Simulation summary

formula, space group, case, theory, computed smallest valence-to-conduction band gap at the same k-point [eV], experiment
trigonal GaAlPAs, #156, +1% biaxial strain parallel to (0001), DFT (PBEsol), 1.012, -
orthorhombic ZnPdO2, #53, +2% biaxial strain parallel to (010), HSE06@PBE, 2.774, -
orthorhombic PbHfS3, #62, "ε_[010] = -1.5%, uniaxial", DFT (PBEsol), 1.098, -
rhombohedral Al7P4As3, #160, -, LAK, 2.994, -
rhombohedral AgLaNCl, #160, -, DFT (LDA), 2.179, -
orthorhombic Sn2GeSiO8, #65, -1.5% biaxial strain parallel to (010), PBE0@PBE, 4.450, -
monoclinic GeZn2O3, #8, -, HSE06@PBE, 2.702, -
tetragonal barium titanate, -, -, HSEsol, 3.777, "smallest direct gap = 3.13 eV (tetragonal, single crystal, 298 K, from k^2 extrapolation, optical absorption edge)"